DFT results

[r²SCAN] TaWMo2P4 (P3m1), (11-20) facet, 4.8 Å thick film: work function = 4.6 eV
[r2SCAN+rVV10] TaW4Mo (P2_1/m), (010) facet, 8.9 Å thick film: work function = 4.9 eV